Computed values

PET-OMAD-S (machine-learned potential) run on cubic Li4I3Cl (space group Pm-3m) (remark: doubtful: the cell and its end members may not have kept one structure) finished: energy of mixing from LiCl and LiI in the Fm-3m structure = 52.33 meV/atom